{"formula": "Co4BC", "sg": "Fdd2", "xc": "GGA-PBEsol", "V/N [Å³ per atom]": 9.0}
{"formula": "Y3Pd2Mg", "sg": "P4/mmm, No. 123", "xc": "DFT-LDA", "V/N [Å³ per atom]": 21.8}
{"formula": "Cs6AgAuO2", "sg": "P-6m2", "xc": "GGA-PBEsol", "V/N [Å³ per atom]": 37.2}
{"formula": "InAl3Te2S2", "sg": "Cm", "xc": "r2SCAN+D3(BJ)", "V/N [Å³ per atom]": 27.0}
{"formula": "D03 Fe3Ni", "xc": "DFT-LDA", "V/N [Å³ per atom]": 10.6}
{"formula": "Zr12ON3", "sg": "P312, No. 149", "xc": "r²SCAN", "V/N [Å³ per atom]": 18.3}
{"formula": "Ba2PtSi", "sg": "Amm2, No. 38", "xc": "PET-OMat-S (machine-learned potential)", "V/N [Å³ per atom]": 31.8}
{"formula": "TaV2SnS8", "sg": "P2/m", "xc": "r2SCAN+D3(BJ)", "V/N [Å³ per atom]": 19.9}